Task: estimate the r2SCAN+rVV10 result for Bi4MgNi2 in Cmcm, no. 63.
Answer: density of electronic states at εF 0.41 per eV per atom

Task: estimate the DFT (r2SCAN) result for Nb3V8Zr in P3m1, no. 156.
Answer: worst-axis resistivity scaling figure of merit ρ0 × λ 15.6 ×10⁻¹⁶ Ω m²

Q: What does DFT (r2SCAN) give for Mg7Ni2Cu2 in C2/m?
A: The mean Bader basin volume V_Bader of Mg is 7.6 Å³, the mean Bader basin volume V_Bader of Ni is 29.9 Å³ and the mean Bader basin volume V_Bader of Cu is 34.4 Å³.

Q: What does DFT (r2SCAN) give for CuGe2IrSr in I-4m2, no. 119?
A: The real part of the dielectric constant at a wavelength of 633 nm is -1.8 and the optical dielectric constant (imaginary part, 633 nm) is 5.3.

Task: estimate the r2SCAN+rVV10 result for the Mössbauer signal from 119Sn nuclei in P2S6Sn in R3, no. 146.
Answer: isomer shift at Sn nuclei (CaSnO3 or SnO2 standard) 1.28 mm/s, ΔEQ(Sn) 0.13 mm/s, tin electric field gradient (Vzz) -1.59 ×10²¹ V/m² and EFG asymmetry (Sn) 0.00

Task: estimate the DFT (r2SCAN) result for Ti4Nb4Ru in Fmmm.
Answer: CIELAB lightness 80, CIELAB a* 0.00, CIELAB yellow-blue coordinate b* 2 and chroma (C*ab) 2

Q: What does DFT (r2SCAN) give for Bi3La10Sn3 in P-62m, no. 189?
A: The spin contribution to the total magnetic moment with SOC is 6.33 μB per formula unit.

Task: estimate the r2SCAN shifted to the HSE06 gap result for H3K2Rb in P-3m1, no. 164.
Answer: long-wavelength refractive index 1.59, ε∞ 2.53, refractive index at 589 nm 1.64, Δn(λ → ∞) 0.001, optical anisotropy Δn (589 nm) 0.001 and Abbe no. 18

Task: estimate the DFT (r2SCAN) result for Ba3MgN6Re2 in P-3m1, no. 164.
Answer: convex hull distance ΔE_hull 0.0 meV/atom, E_coh per atom 5.19 eV atom⁻¹, ρ 6.42 g/cm^3 and heat of formation with spin-orbit effects included -0.880 eV atom⁻¹

Task: estimate the DFT (r2SCAN) result for elpasolite K2LiScF6 in Fm-3m.
Answer: number of electrons in occupied 3p states per K atom 6.0, mean energy of the filled potassium 3p states measured from the valence band edge -9.32 eV, number of electrons in occupied 3d states per Sc atom 1.1, mean energy of the filled scandium 3d states measured from the valence band edge -1.76 eV, number of electrons in occupied 2p states per F atom 5.7 and mean energy of the filled fluorine 2p states measured from the valence band edge -1.06 eV

Q: What does r2SCAN+rVV10 give for CsGaI4 (cesium tetraiodogallate) in I-4, no. 82?
A: The calculated SOC-corrected minimum direct gap is 3.10 eV.

Q: What does DFT (r2SCAN) give for Pt2Rh in P-3m1, no. 164?
A: The density of electronic states at εF is 1.17 per eV per atom.

Q: What does DFT (r2SCAN) give for AuBi2CuMg2 in Pm, no. 6?
A: The number of electrons in occupied 3d states per Cu atom is 9.8, the copper 3d band centre (filled states only, Fermi level at zero) is -3.70 eV, the number of electrons in occupied 5d states per Au atom is 9.7, the gold 5d band centre (filled states only, Fermi level at zero) is -5.65 eV, the number of electrons in occupied 6s states per Bi atom is 1.9 and the bismuth 6s band centre (filled states only, Fermi level at zero) is -11.63 eV.

Task: estimate the DFT (r2SCAN) result for Au2Mg2Pd3 in C2/m, no. 12.
Answer: real part of the dielectric constant at a wavelength of 633 nm -5.6 and optical dielectric constant (imaginary part, 633 nm) 13

Q: What does DFT (r2SCAN) give for PdPtAl in Pnma?
A: The modulus of rigidity is 64.4 GPa, the Young's modulus E is 175 GPa, the Poisson ratio (ν) is 0.36, the ρ is 12.6 g/cm^3, the bulk modulus −V(∂P/∂V) is 201 GPa and the universal anisotropy is 0.28.

Q: What does DFT (r2SCAN) give for Ru2Sc7Te2 in Imm2, no. 44?
A: The plasma frequency is 1.22 eV, the vF,rms is 1.53 ×10⁵ m/s, the ρλ is 57.7 ×10⁻¹⁶ Ω m², the lowest plasma frequency ωp is 0.85 eV, the max. plasma freq. is 1.40 eV and the ρ0λ along the best axis is 41.8 ×10⁻¹⁶ Ω m².

Task: estimate the r2SCAN+U+rVV10 result for EuFe2Br8 in C2/m.
Answer: c-axis hole mass mh,c 7.7 m_e

Task: estimate the DFT (r2SCAN) result for H5LaMg in Cmcm, no. 63.
Answer: a-axis hole mass mh,a 0.48 m_e, c-axis hole mass mh,c 0.53 m_e and hole effective mass along [010] 1.3 m_e

Task: estimate the DFT (r2SCAN) result for Bi2O8SbY in Cmmm, no. 65.
Answer: hyperbolic spectral bandwidth Δ(ħω) 0.51 eV and average interband ε₂ between 800 and 2500 nm 3.6

Q: What does DFT (r2SCAN) give for Al4Au3Ca2Ge in P-4m2, no. 115?
A: The calcium electric field gradient (Vzz) is 1.37 ×10²¹ V/m², the EFG asymmetry (Ca) is 0.55, the magnitude of the Ca quadrupole coupling constant is 1.36 MHz, the highest pure quadrupole resonance frequency of calcium is 0.281 MHz, the germanium electric field gradient (Vzz) is -11.4 ×10²¹ V/m² and the EFG asymmetry (Ge) is 0.00.

Task: estimate the DFT (r2SCAN) result for Gd3Y13O24 in P1.
Answer: hydrostatic pressure coefficient of the energy gap 18.3 meV/GPa, calculated hydrostatic deformation potential of the gap (dE_g/dlnV) -2.71 eV, calculated logarithmic volume derivative of the minimum direct bandgap -3.07 eV, logarithmic volume derivative of the magnetic moment 0.02 and bulk modulus −V(∂P/∂V) 147 GPa

Q: What does DFT (r2SCAN) give for InNi5Pt6 in P2/m, no. 10?
A: The magnetic polarization J is 0.44 T and the spin polarization of the density of states at the Fermi level is -64 %.

Q: What does DFT (r2SCAN) give for MgPd3Ga2 in P-3m1 (remark: metallic, and in good metals electrons carry most of the heat)?
A: The Pugh's ductility index (B/G) is 3.89, the longitudinal elastic wave velocity (vl) is 4.54 km/s, the S-wave velocity VS is 1.99 km/s, the average elastic wave velocity vm is 2.24 km/s, the characteristic Debye temperature Θ is 272 K and the minimum lattice thermal conductivity κ_min is 0.79 W m-1 K-1.

Task: estimate the hybrid DFT (HSE06) result for hureaulite (Mn5(HPO4)2(PO4)2·4H2O).
Answer: calculated minimum vertical gap between the valence and conduction bands 5.08 eV